Calculated properties

r²SCAN predicts that LaRhPdGe2 in P4/nmm has a mean Bader basin volume V_Bader of La of 21.2 Å^3, a mean Bader basin volume V_Bader of Rh of 20.3 Å^3, a mean Bader basin volume V_Bader of Pd of 19.7 Å^3 and a mean Bader basin volume V_Bader of Ge of 17.1 Å^3.

r²SCAN predicts that BCu2S3 in Cc has a C44 of 29.6 GPa, a C55 of 43.2 GPa, a C66 of 44.3 GPa, a C15 of 16.1 GPa, a C25 of -15.7 GPa and a C35 of 1.1 GPa.

r²SCAN+rVV10 predicts that BaPdBiSb in Cmcm has a Ba 5d PDOS at EF (states/eV/Ba atom) of 0.21, a Pd 4d PDOS at EF (states/eV/Pd atom) of 0.20, a Bi 6s PDOS at EF (states/eV/Bi atom) of 0.024, a Bi 6p PDOS at EF (states/eV/Bi atom) of 0.35, a Sb 5s PDOS at EF (states/eV/Sb atom) of 0.033 and a Sb 5p PDOS at EF (states/eV/Sb atom) of 0.34.

r²SCAN predicts that NiRhSnTi in I-4m2 has an average spin moment per Ni atom including induced moments of 1.02 Bohr magnetons.

r²SCAN predicts that MoPt2Au in P4/mmm has a formation energy per atom of -0.2 eV atom⁻¹.

r²SCAN gives MnMoSb in F-43m an abs. cross section per particle volume (small sphere in water, 400–700 nm) of 11 μm²/μm³ and an abs. cross section per particle volume (small sphere in water, 700–1350 nm) of 3.7 μm²/μm³.

r²SCAN+rVV10 predicts that In4GaBi3 in C2/m has an EFG Vzz (Ga) of -7.31 ×10²¹ V/m², an EFG asymmetry (Ga) of 0.61, a magnitude of CQ(Ga) of 30.2 MHz and a highest nuclear quadrupole resonance frequency of gallium of 16.0 MHz.

HSE06 predicts that Li3Mn2S6U in C2/m has a calculated band gap Eg of 2.0 eV.

r²SCAN gives Pd4AgAu4 in I4/mmm a C11 of 236 GPa, a C12 of 109 GPa, a C13 of 145 GPa, a C33 of 191 GPa, a C44 of 59.3 GPa and a C66 of 19.2 GPa.

HSE06 gives CsMgPO4·6H2O in P63mc a calculated band gap Eg of 6.8 eV.

r²SCAN+rVV10 predicts that C5H10N7NaO2 in P-1 has a CBM effective mass of 11.00 m_e.

r²SCAN+U predicts that CrO6TaTi in P42nm has an electron occupation of the 2p subshell per oxygen atom of 4.9 and a centroid of the occupied O 2p PDOS (E_VBM = 0) of -3.30 eV.